According to r²SCAN + a Boltzmann size-effect model, HfAu<sub>3</sub> intermetallic (Pmmn) (top-surface normal (001), J in the surface plane, J ⊥ [100], single crystal, p = 0, b > a setting) (remark: not checked against measurements; its bulk resistivity comes from a calculation that missed its lab check) has a square-wire resistivity at 295 K (5 nm wide) of 29.9 μΩ cm, a square-wire resistivity at 295 K (10 nm wide) of 22.1 μΩ cm and a square-wire resistivity at 295 K (20 nm wide) of 18.1 μΩ cm.